Simulation summary

r2SCAN+U gives PuRhInO6 (space group No. 163) a net spin moment of 0.00 μB per atom.

DFT (r2SCAN) gives Al5Sc (space group No. 65) an average net Bader charge per Sc atom of 1.26 e and an average net Bader charge per Al atom of -0.25 e.

DFT (r2SCAN) gives CuBiF5 (space group No. 15) a linear pressure coefficient of Eg of -46.0 meV/GPa, a calculated volume deformation potential of the band gap aV of 3.19 eV, a calculated derivative of the smallest direct gap with respect to ln V of 3.15 eV, a normalized volume derivative of the magnetic moment, (V/M)(dM/dV) of 0.10 and an inverse volume compressibility of 69.4 GPa.

DFT (r2SCAN) predicts that InZnHf6 (space group No. 123) has a mean atomic volume of 20.6 Å³ per atom.

DFT (r2SCAN) gives Sn6Fe6Ho (space group No. 71) a free-carrier plasma frequency of 1.80 eV, a r.m.s. Fermi speed of 2.37 ×10⁵ m/s, a product of resistivity and mean free path of 39.1 ×10⁻¹⁶ Ω m², a minimum plasma frequency of 1.57 eV, a maximum plasma energy ħω_p of 1.99 eV and a best-axis ρλ of 33.8 ×10⁻¹⁶ Ω m².

DFT (r2SCAN) predicts that TaSr2LiN3F (space group No. 61) has an average net Bader charge per Li atom of 0.89 e, an average net Bader charge per Sr atom of 1.53 e, an average net Bader charge per Ta atom of 2.35 e, an average net Bader charge per N atom of -1.80 e and an average net Bader charge per F atom of -0.90 e.

r2SCAN+rVV10 predicts that AlIn2YS6 (space group No. 15) has a m*h,a of 0.70 m_e, an out-of-plane hole effective mass (⊥ ab) of 1.2 m_e and an effective hole mass parallel to b of 4.0 m_e.

DFT (r2SCAN) predicts that CoTa4Ge (space group No. 124) has a Bader volume averaged over Ta sites of 16.3 Å3, a Bader volume averaged over Co sites of 14.1 Å3 and a Bader volume averaged over Ge sites of 17.6 Å3.